First-principles data

[r2SCAN+U+rVV10] CoO2F2 [P2/c, #13]: electron effective mass along the b axis = 14 m₀
[r2SCAN] Sn2Ba6N [P2_1/c, #14]: electron effective mass in a direction tilted 6 degrees from the perpendicular to the ab plane = 0.18 m₀, electron effective mass along the b axis = 0.47 m₀, m_e* (6° from [100]) = 0.63 m₀
[r2SCAN+rVV10] Rb6Cl5 [C2/m, #12]: m_e* (3° from [100]) = 1.1 m₀, electron effective mass in a direction tilted 3 degrees from the perpendicular to the ab plane = 1.9 m₀, electron effective mass along the b axis = 2.0 m₀